Simulation summary

## NaPb2IO6 (Pa-3, cubic), (100) facet
r2SCAN meta-GGA results
surface energy σ: 0.62 J/m^2

## Cs2TlAs4P3 (Cc), (111) surface
r2SCAN+rVV10 results
surface energy σ: 0.25 J/m^2

## CsRbGeCl6 (F-43m), (111) surface
r2SCAN+rVV10 results
surface energy σ: 0.17 J/m^2

## V6IrSi (Pm-3, cubic), (100) facet
r2SCAN meta-GGA results
surface energy σ: 2.68 J/m^2